Calculated properties

Task: estimate the r2SCAN result for H at the Σ3 (111)[1-10] symmetric tilt grain boundary (coherent twin) in fcc Cu (interstitial, 1.51 solute atoms per nm²) (remark: the solute's site lies off the boundary plane).
Answer: shortest H-Cu contact 1.82 Å, Bader charge qB of the H impurity -0.28 e and segregation-induced normal expansion of the grain boundary, relative to the undecorated boundary 0.02 Å